amorphous InGaZnO4, O atom (bonded to 4 In; 2.43 Å from the defect) at an O vacancy (charge +2; the missing O was bonded to 3 In and 1 Zn; nearest metals In at 2.1 Å, Zn at 2.2 Å, In at 2.4 Å, In at 2.9 Å and Ga at 3.0 Å) by HSE06 on r2SCAN geometries (remark: such values missed their lab check; a learned potential made the glass) → quadrupole coupling C_Q of ¹⁷O -2.59 MHz